Ru(0001)-(2×2)-O (0.25 ML, hcp sites), reaction MoO2Cl2 → MoO2Cl* + Cl* at a full inhibitor layer of (dimethylamino)trimethylsilane (bound by SiMe3(NMe2) → SiC3H9* + C2H6N*; 1.1 per nm²), 1.76 nm² surface unit cell | optB88-vdW//r²SCAN+rVV10 (remark: not checked against measurements) | reaction energy to the adsorbed products, relative to the separated reactants -2.43 eV
hydroxylated (0001) surface of hexagonal La2O3 with 10.0 OH groups per nm², reaction HfCl4 → HfCl3* + Cl* at a full inhibitor layer of aniline (bound by aniline + OH* → C6H6N* + H2O; 3.3 per nm²), at a gas pressure of 10 Pa, in a 1.20 nm² simulation cell | transition-state theory on ωB97M-V//r²SCAN+rVV10 (remark: not checked against measurements; from a constrained structure, not a true saddle; other bonds change too; the slab has a lower form; the surface has many forms, and lower ones may exist; the top may be a constrained point on the way into the layer; with estimated vibrations) | log10[k(250 °C)/s⁻¹] for the adsorbed precursor state reacting 3.7
amorphous HfO2 surface with an OH density of 6.7 nm⁻², HfCl4 adsorbed on a full inhibitor layer of p-toluidine (bound by toluidine + OH* → C7H8N* + H2O; 4.2 per nm²), less one molecule per cell,, 1.19 nm² surface unit cell | HSE06-D3(BJ)//r²SCAN+rVV10 (remark: not checked against measurements; includes a rearrangement of the surface; it binds more strongly between the inhibitors; one patch of a glass that a learned potential made) | adsorption energy for molecular (undissociated) adsorption, negative if favorable -1.02 eV
pristine TiN(100), bis(ethylcyclopentadienyl)ruthenium adsorbed on a full inhibitor layer of iodoethane (bound by EtI → C2H5* + I*; 1.7 per nm²), 1.78 nm² surface unit cell | r²SCAN+rVV10 (remark: not checked against measurements) | adsorption energy for molecular (undissociated) adsorption, negative if favorable -1.62 eV